First-principles data

CoMg4 in No. 221 / PET-OMat-S (machine-learned potential) / formation energy 0.30 eV per atom
RbZnI3 in No. 12 / r²SCAN+D3(BJ)+SOC / calculated minimum direct band gap 3.416 eV
InGa2As2Sb in No. 119, (1 0 0) surface plane, 10.5 Å film / HSE12 / calculated minimum direct band gap 1.282 eV
rocksalt magnesium selenide in No. 225, cobalt dopant on a magnesium site (Co_{Mg}), 1 in 27 / PBEsol+DMFT / maximum PM-phase persistent d-shell moment 2.967 μ_B / max. d-shell μ_inst 2.980 μ_B
YZr2N3 in No. 139, oxygen dopant on a nitrogen site (O_{N}) (next to 1 Y and 5 Zr), 1 in 15 / DFT (LDA) (remark: doubtful: it includes the strain energy of another functional's geometry) / substitution energy E_sub -1.58 eV
PbInGaO4 in No. 74 / DFT-PBEsol / volume per atom 13.7 Å3/atom
CuAg5As2S8 in No. 5 / DFT-r2SCAN / formation energy -0.17 eV per atom
Mg2Hg4Se3Te3 in P1, Cd substituting for Hg (site 3 of 4), 1 in 12 / r²SCAN50 / calculated widest DOS gap near the Fermi level EF 2.927 eV / calculated energy separation between the highest filled and lowest empty states 2.927 eV
Mg3RhAl3Si2 in No. 189, (10-10) surface plane, 5.8 Å film / PBEsol+DMFT / calculated energy band gap 0.00 eV
4H-cadmium dibromide / mTASK (remark: doubtful) / reciprocal of the direction-averaged inverse hole effective mass 1.360 m0
Sn2SSe3 in No. 31 / r²SCAN+rVV10 (remark: doubtful) / effective mass of electrons 0.34 m0
Ga2Al5SiP2Sb6 in No. 1, far pair / DFT-HSE06 (remark: doubtful: it includes the strain energy of another functional's geometry) / pairwise interaction energy ΔE_int (positive = repulsive) -0.189 eV